First-principles data

Task: estimate the transition-state theory on PBEsol with r²SCAN+rVV10's prefactor result for a single adatom of W on Cu(111) with one quarter of its top-layer sites taken by Mg (remark: not checked against measurements; functionals disagree on its spin; the added element's arrangement is assumed).
Answer: hopping rate per path in the easiest direction at 25 °C 0.00027 s⁻¹, hopping rate per path in the easiest direction at 100 °C 0.43 s⁻¹, hopping rate per path in the easiest direction at 250 °C 2000 s⁻¹ and hopping rate per path in the easiest direction at 400 °C 210000 s⁻¹